zinc-blende tantalum nitride | MACE-MPA-0 (machine-learned potential) | ΔE relative to the WC-type structure: 239.7 meV atom⁻¹